r²SCAN run on low-density amorphous InGaZnO4 (5.24 g/cm³), Ga atom (bonded to 4 O; 3.90 Å from the defect) at an O vacancy holding one H (charge -1; as H on metal; the missing O was bonded to 1 In and 2 Zn; nearest metals In at 1.7 Å, Zn at 1.8 Å, Zn at 1.9 Å, Zn at 2.5 Å and Zn at 3.2 Å) (remark: such values missed their lab check; a learned potential made the glass; metals trap two of the electrons, and in HSE06 such forms are almost never as stable as charge +1; the sign means little, as η is near 1) finished: ⁷¹Ga quadrupolar coupling constant C_Q = 15.2 MHz, quadrupolar asymmetry = 0.92